Simulation summary

1. bare (010) surface of β-Ga2O3, reaction Ga* + AlCl3(g) → [1 Al in Ga's place]* + GaCl3(g) at a top Ga atom (originally bonded to 3 O), 1.37 nm² cell: RPBE//r2SCAN+rVV10 (remark: not checked against measurements; the surface is metastable, as it has a lower form) ΔE_conv -1.35 eV
2. bare monoclinic HfO2(-111), reaction Hf* + 2 AlCl3(g) → [2 Al in Hf's place, with 2 Cl adsorbed]* + HfCl4(g) at a top Hf atom (originally bonded to 6 O), 1.31 nm² cell: RPBE//r2SCAN+rVV10 (remark: not checked against measurements) ΔE_conv -1.84 eV
3. clean Cu2O(111) surface, reaction Cu* + NbF5(g) → [1 Nb in Cu's place, with 4 F adsorbed]* + CuF(g) at a top Cu atom (originally bonded to 1 O), 1.24 nm² cell: HSE06-D3(BJ)//r2SCAN+rVV10 (remark: not checked against measurements; another spin state is close in energy; its electronic state is in doubt; the new atom lies far from the old one's site) ΔE_conv 1.82 eV
4. clean NiO(100) surface, reaction Ni* + NbCl5(g) → [1 Nb in Ni's place, with 3 Cl adsorbed]* + NiCl2(g) at a top Ni atom (originally bonded to 5 O), 1.38 nm² cell: RPBE//r2SCAN+rVV10 (remark: not checked against measurements) ΔE_conv -1.56 eV
5. bare amorphous Al2O3, reaction Al* + TaCl5(g) → [1 Ta in Al's place, with 2 Cl adsorbed]* + AlCl3(g) at a top Al atom (originally bonded to 3 O), 1.11 nm² cell: RPBE//r2SCAN+rVV10 (remark: not checked against measurements; one patch of a glass that a learned potential made) ΔE_conv -1.47 eV
6. bare bixbyite In2O3(111), reaction In* + SiF4(g) → [1 Si in In's place, with 1 F adsorbed]* + InF3(g) at a top In atom (originally bonded to 5 O), 1.78 nm² cell: rev-vdW-DF2//r2SCAN+rVV10 (remark: not checked against measurements) ΔE_conv 2.45 eV
7. clean (10-10)-oriented slab of wurtzite ZnO, reaction Zn* + B(CH3)3(g) → [1 B in Zn's place, with 1 CH3 adsorbed]* + Zn(CH3)2(g) at a top Zn atom (originally bonded to 3 O), 1.34 nm² cell: rev-vdW-DF2//r2SCAN+rVV10 (remark: not checked against measurements) ΔE_conv -1.11 eV
8. bare h-La2O3(0001) slab, reaction La* + TiCl4(g) → [1 Ti in La's place, with 1 Cl adsorbed]* + LaCl3(g) at a top La atom (originally bonded to 6 O), 1.20 nm² cell: HSE06-D3(BJ)//r2SCAN+rVV10 (remark: not checked against measurements) ΔE_conv -0.75 eV